Calculated properties

Calculations on O-site N in O3 S1 Zn4 (P-43m, cubic) (1 in every 12 substituted) with revPBE+D3 yield a net spin magnetisation per cell of 1 μ_B and a largest single-site spin moment (m_max) of 0.429 μ_B. Calculations on the (010) surface of GeSiO4 (P21/c) (4.4 Å film) with HSE06@PBE yield an ionization energy of 10.0 eV.